## gaseous ReS⁺, cation of: rhenium monosulfide
ωB97M-V//ωB97X-D3(BJ) results
ground state multiplicity M: 5

## an O vacancy with added H near the interface of Al2O3 on GaN(0001), 0.8 Å into the amorphous Al2O3 from interface 1, the Ga face, (0001), of GaN against Al2O3
HISS results
remark: one site in one model; a lower structure may be missing; the passivant doesn't stay bonded at the defect; includes a wider rearrangement of the stack; its depth differs with its charge; not checked against measurements
hydrogen binding energy referenced to the free atom (Fermi energy at the GaN valence-band maximum, positive if favourable): 4.81 eV

## NH3(ads) on CoAl(110), mixed Al–Co termination, in-plane cell area 0.91 nm²
rev-vdW-DF2 results
electron work function at a surface coverage of 1.1 nm⁻²: 4.09 eV
average Bader charge per adsorbate at a coverage of 1.1 nm⁻²: 0.10 e
electron work function at a surface coverage of 2.2 nm⁻²: 3.34 eV
average Bader charge per adsorbate at a coverage of 2.2 nm⁻²: 0.07 e
electron work function at a surface coverage of 3.3 nm⁻²: 2.95 eV
average Bader charge per adsorbate at a coverage of 3.3 nm⁻²: 0.03 e

## WOCl4 + SiH2 → WO(SiH2Cl)Cl3 (insertion, gas phase)
r2SCAN-D4//ωB97X-D3(BJ) results
remark: the same calculation in ωB97M-V missed its lab check on transition metals' reaction enthalpies
reaction enthalpy ΔHr (298 K): -257.5 kJ mol⁻¹

## In-Ga-Zn oxide (amorphous, 1:3:2 metal atomic ratio), O atom (bonded to 1 In and 2 Ga; 3.20 Å from the defect) at interstitial H (charge -1; as a hydroxyl; nearest metals Ga at 2.4 Å, Ga at 2.5 Å, Ga at 2.5 Å, Ga at 2.7 Å and In at 3.3 Å)
DFT-r2SCAN results
remark: not checked against measurements; a learned potential made the glass; it may ionize in a larger cell; metals trap two of the electrons, and in HSE06 such forms are almost never as stable as charge +1; without the cell's charged background, about 0.2 eV higher per unit of positive charge; with the core hole its sign may differ
initial-state O 1s core-level binding energy shift relative to the O average in the defect-free film: 0.18 eV
initial-state O 1s core-level shift (CLS) from the same atom's binding energy in the pristine structure: 0.13 eV

## Cl on Sb's site in free-standing monolayer antimonene (buckled honeycomb)
rev-vdW-DF2 results
ground-state charge for electron chemical potential at midgap: 0.00 e

## Rh (space group Fm-3m, #225), substitutional-interstitial Al-C pair (Al on the Rh site), 108-site supercell, pair separation 4.27 Å, 1 common host neighbor, C coordinated by 6 Rh
DFT-r2SCAN results
remark: not checked against measurements
binding energy (positive for attraction): 0.050 eV

## gas-phase dissociation Ru(EtCp)Me(CO)2⁻ → RuMe(CO)2⁻ + EtCp
ωB97M-V//ωB97X-D3(BJ) results
remark: not checked against measurements
D(0 K): 2.51 eV

## elementary step CH3NC(CH3)NC* + * → CH2NC(CH3)NC* + H* on Ru(0001)
RPBE//rev-vdW-DF2 results
remark: not checked against measurements
reaction energy for separately adsorbed reactants and products: -0.19 eV

## amorphous-phase InGaZnO4, Zn atom (bonded to 4 O; 3.39 Å from the defect) at interstitial H (charge -1; as a hydroxyl; nearest metals Ga at 2.7 Å, In at 2.8 Å, In at 2.8 Å, Zn at 2.9 Å and In at 2.9 Å)
DFT-r2SCAN results
remark: such values missed their lab check; a learned potential made the glass; it may ionize in a larger cell; metals trap two of the electrons, and in HSE06 such forms are almost never as stable as charge +1
C_Q(⁶⁷Zn): 16.9 MHz
quadrupole asymmetry parameter η: 0.42

## antiparallel bilayer of PtS2 on GaS sliding from AbbA BaC to AbbA CbA stacking, sites labeled bottom to top, uppercase for anions and lowercase for cations, strained to the same lattice parameter
optB86b-vdW results
remark: not checked against measurements; sensitive to the choice of valence shells
interlayer binding energy (in AbbA CbA stacking): 20.79 meV/Å²
sliding barrier (out of AbbA CbA stacking): 21.11 meV per unit cell
sliding barrier per area (out of AbbA CbA stacking): 1.916 meV/Å²
sliding barrier (out of AbbA BaC stacking): 12.52 meV per unit cell
peak interlayer shear stress (out of AbbA CbA stacking): 464 MPa

## amorphous-phase Ga2O3, Ga atom (bonded to 5 O at 1.90 to 1.98 Å), quenched, defect-free, sample ID 4
DFT-r2SCAN results
remark: such values missed their lab check; a learned potential made the glass
⁷¹Ga quadrupole coupling C_Q (eQV_zz/h): 31.0 MHz
quadrupole asymmetry parameter η: 0.40

## cluster of 6 Ir atoms on the bare monoclinic HfO2(-111) surface, lowest-lying isomer found, unreacted with the support
rev-vdW-DF2 results
remark: the same calculation in r2SCAN+rVV10 missed its lab check; rests on an intact structure that is metastable against reacting with the surface
Eb/n relative to isolated adatoms (positive = attractive): 2.28 eV
single-atom removal energy, referenced to an isolated adatom on the surface: 2.64 eV
E_form per atom (vs. bulk metal): 2.36 eV
E_bind per atom, free-atom reference (positive = stable): 5.35 eV
energy to split into supported clusters of 4 and 2 atoms: 2.90 eV
energy to split into supported clusters of 3 and 3 atoms: 2.64 eV

## amorphous In-Ga-Zn oxide (In:Ga:Zn = 4:1:1), In atom (bonded to 5 O; 2.48 Å from the defect) at an O vacancy (charge +2; the missing O was bonded to 3 In and 1 Zn; nearest metals In at 2.4 Å, In at 2.4 Å, In at 2.5 Å, Zn at 2.5 Å and Zn at 3.2 Å)
LAK on r2SCAN geometries results
remark: such values missed their lab check, which had only other elements; a learned potential made the glass
¹¹⁵In quadrupolar coupling constant C_Q: 448 MHz

## interstitial N in a stack of monoclinic ZrO2(010) between TiN(001) electrodes with 5.5 more O per nm², 0.7 Å from the electrode's outer plane at interface 1, 9.2×10¹³ per cm²
DFT-r2SCAN results
remark: one site in one model; includes a wider rearrangement of the stack; another form of the defect shifts it differently; only its sign was checked against measurements
Δφbn (positive if EWF rises): 0.12 eV

## short-circuited Pd(001)/PbTiO3(001)/Pd(001) capacitor with a tetragonal P4mm film, 16 cation planes thick, ending in TiO2 below and PbO above, fcc Pd strained to fit the film, abrupt single-domain model, polarized away from the top interface, planes counted from the interface that the polarization points away from
r2SCAN+rVV10 results
remark: not checked against measurements
N(EF) in cation plane 1: 0.19 per eV per cation
N(EF) in cation plane 2: 0.063 per eV per cation
N(EF) in cation plane 3: 0.015 per eV per cation
N(EF) in cation plane 4: 0.0054 per eV per cation
N(EF) in cation plane 5: 0.00064 per eV per cation
N(EF) in cation plane 6: 0.00032 per eV per cation